Computed values

Within band alignment (HSE06, as a correction to r²SCAN), a (121)-oriented surface of orthorhombic neodymium gallate (against: InP) (remark: about 0.6 eV less on a face of like energy; 4f levels left out) is found to have an Ev(InP) − Ev at the HSE06 level of 2.24 eV.